When a C atom (bonded to 2 H, N and C) of intact adsorbed EtNH2 on pristine NiAl(110) (surface coverage 1.08 nm⁻²) is calculated with r2SCAN ΔSCF on r2SCAN+rVV10 geometries (remark: its lab check passed, but had no case like this; the hole is probably overscreened in this small cell), the core-level C 1s binding energy (from the Fermi level, calibrated to one measured line) is 286.30 eV.
We ran r2SCAN on HSE06 geometries on scandium replacing silicon in 4H-SiC (4H polytype, charge 0, spin 1/2, on the quasi-cubic site of Si, about Cs symmetry, nucleus: Si with 4 C at 1.87 to 1.88 Å, 1.87 Å from the atom with the most spin, mean of 3 alike) and found that its net spin on the atom (in its Voronoi cell) is 0.000 electrons.
When the band of the rock of CH3 bonded to C (mixed with the C-C stretch of CH2 bonded to C and Si; wag of CH2 bonded to C and Si; the lower in wavenumber of 2 such; one mode per cell) at the reacting site before the step O-H* + O-Si(nPr)Cl2* → (O)2Si(nPr)Cl* + HCl (earlier: Si(nPr)Cl3 binds at O-H and loses Cl as HCl) on amorphous SiO2 with 4.1 OH per nm² (1.5 nm² cell) is calculated with PBEsol (remark: such values missed their lab check in r2SCAN+rVV10; one small patch, and a learned potential made the glass), the harmonic wavenumber is 1055 cm-1.
When the recoil ejection of SiBr from the surface of initially clean asymmetric-dimer Si(100)-p(2×2) with HBr added to a coverage of 3.4 × 10¹⁴ cm⁻² (center-of-mass impulse on SiBr along the outward normal, with its Si atom 2.07 Å below the highest atom and 3 Si-Si bonds to the substrate, cell area 1.18 nm², T = 0 K) is calculated with r²SCAN (remark: Bader's method divides the host's own bonds unreliably), the Bader charge of the kicked Si (before the kick) is 0.52 e and the mean Bader charge of the Si bonded to it (before the kick) is 0.28 e.
When a surface N atom (bonded to 2 Si, and to Si of the adsorbate; level with the adsorbate-free surface's top heavy atom) beside reacted SiH4 (split into SiH3 (on N) and H (on Si)) on beta-Si3N4 (10-10) (clean surface) (surface coverage 0.76 nm⁻²) is calculated with PBEsol ΔSCF on r2SCAN+rVV10 geometries (remark: its lab check passed, but had no case like this; other products may be lower), the core-level N 1s binding energy (from the vacuum level of the adsorbate-free surface, calibrated to one measured line) is 403.22 eV and the core-level N 1s binding-energy shift (relative to the substrate's own line) is -0.44 eV.
When a surface Ru atom (bonded to 6 Al and 4 Ru, and to Ru of the adsorbate; 0.1 Å above the adsorbate-free surface's top heavy atom; Ru-Al 2.56 to 2.66 Å, Ru-Ru 2.97 to 3.07 Å, Ru-adsorbate Ru 2.35 Å) beside intact adsorbed (benzene)(1,3-cyclohexadiene)ruthenium on bare RuAl(110) (coverage 1.00 per nm²) is calculated with r2SCAN on r2SCAN+rVV10 geometries (remark: partly dissociated, with a bond stretched by over 18%; at best metastable, as a reacted form is lower), the Bader charge of Ru (ground state) is -1.53 e and the Bader charge of Ru (with the core hole, counting its charge) is -1.46 e.
When the gas-phase dissociation IrCp(CO)(NCMe)⁻ → Ir(CO)(NCMe) + Cp⁻ (NCMe: acetonitrile) is calculated with ωB97M-V//ωB97X-D3(BJ) (remark: not checked against measurements; the ion may have a lower form), the dissociation energy at 0 K is 1.91 eV.
We ran ωB97M-V/SMD//B3LYP-D4 on the aqueous Hf(OH)F2-OHf(OH)3 + OH⁻ reaction (Hf–O cleavage, HfO2 cluster model) (3 additional explicit water molecules, 1 M etchant, hydrolysis) (remark: this method missed its lab check; includes the metal's uptake of water; the metal may hold too few waters; forms with a further bridge, which can be much lower, were left out) and found that its Gibbs energy of the reactant complex relative to the separated reactants (25 °C) is -178.3 kJ/mol, its Gibbs energy of the transition state relative to the separated reactants (Hf-O breaks, 25 °C) is -113.4 kJ/mol and its Gibbs energy of the product complex relative to the separated reactants (25 °C) is -125.4 kJ/mol.